r2SCAN gives Y3Co2Al3 (space group #62) an E_f of -0.4 eV atom⁻¹.
r2SCAN+U+rVV10 shifted to the HSE06 gap predicts that Cs2NiAuBr6 (space group #139) has a computed absorption onset energy minus bandgap of 0.65 eV, a direct absorption edge (α = 10 μm⁻¹) of 1.83 eV, an optical absorption coefficient for vertical transitions at a wavelength of 589 nm of 28 per μm and a theoretical maximum power conversion efficiency of a 0.5 μm thick solar cell from direct absorption of 18.1 %.
HSE06 gives Sn3Sb4 (space group #215) a computed E_g of 0.3 eV.
r2SCAN+U gives BiCrO4 (space group Cmmm) a Bi 6s electron count per atom (filled states) of 1.0, a DOS-weighted average of E − E_VBM over occupied Bi 6s states of -10.07 eV, a Bi 6p electron count per atom (filled states) of 1.1, a DOS-weighted average of E − E_VBM over occupied Bi 6p states of -5.34 eV, a Cr 3d electron count per atom (filled states) of 4.0 and a DOS-weighted average of E − E_VBM over occupied Cr 3d states of -2.47 eV.